First-principles data

formula & symmetry & functional & magnetic moment per atom [μB per atom] \\
\hline
Cu(NH2)2 & C2/m & r2SCAN+rVV10 & 0.00 \\
B$_3$W & #164 & r2SCAN meta-GGA & 0.00 \\
NaAlSi3As2 & R3m & r2SCAN meta-GGA & 0.00 \\
Ba$_3$LaN$_8$Ti$_2$Zr$_2$ & #99 & r2SCAN+rVV10 & 0.00 \\